Ti3Rh (Immm) / r2SCAN / Curie-Weiss temperature θ_CW: 8.8 K
Hf3O3N2 (Cm), nitrogen monovacancy (VN), at (0.82, 0, 0.06), Wyckoff 2a / r2SCAN with HSE06 band edges (remark: further charges may be stable) / acceptor level (0/−) below E_c: 0.46 eV
Ba2AuZn6Ga (C2/m) / r2SCAN / V_zz at the Au nucleus: 8.51 ×10²¹ V/m² / Au quadrupolar asymmetry parameter η_Q: 0.83
Heusler Co2MnSi (Fm-3m), dilute C solute on Si's site / r2SCAN / solution enthalpy at the solid solubility limit: 3.42 eV / volume change: -0.7 Å³ per solute atom
sillenite-type Bi12GeO20, aluminum atom occupying a germanium lattice site (AlGe) / r2SCAN with HSE06 band edges / acceptor level (0/−) above E_v: 0.60 eV / acceptor level (0/−) below E_c: 3.03 eV
BaMgAg2Au (Imm2), recoil-free γ-ray resonance absorption by gold-197 / r2SCAN / ΔE_Q(Au): -2.10 mm/s / V_zz at the Au nucleus: -19.3 ×10²¹ V/m² / Au quadrupolar asymmetry parameter η_Q: 0.38
IrCl4F6 (P2_1/c), recoil-free γ-ray resonance absorption by iridium-193 / r2SCAN+rVV10 / ΔE_Q(Ir): -1.04 mm/s / V_zz at the Ir nucleus: -6.56 ×10²¹ V/m² / Ir quadrupolar asymmetry parameter η_Q: 0.42
rhombohedral perovskite lanthanum aluminate, nitrogen atom occupying an oxygen lattice site next to a fluorine atom occupying an oxygen lattice site (NO–FO) / HSE06 / association energy (Fermi energy at the valence band edge, positive if bound): -0.21 eV / association energy (Fermi energy at mid-gap, positive if bound): 0.20 eV / association energy (Fermi energy at the conduction band edge, positive if bound): 0.20 eV
Fe(SO4)2 (P-1) / r2SCAN+rVV10 / total magnetic moment per atom: 0.0 μB/atom
V3MoRu2 (P4/mmm) / r2SCAN / Curie point: 151 K
Cu2HgSiSe3S (Cm) / r2SCAN / RMS atomic displacement (Si, a axis, 298 K): 0.091 angstrom / square root of the b-axis mean-square displacement of Si at 298 K: 0.090 angstrom / root-mean-square displacement of silicon along the c axis at 298 K: 0.090 angstrom / RMS atomic displacement (Se, a axis, 298 K): 0.105 angstrom / square root of the b-axis mean-square displacement of Se at 298 K: 0.099 angstrom / root-mean-square displacement of selenium along the c axis at 298 K: 0.106 angstrom
Cs2MnPu2Se6 (C2/m) / r2SCAN+rVV10 / width of the fully spin-polarized energy window below the VBM: 0.79 eV / width of the fully spin-polarized energy window above the CBM: 1.53 eV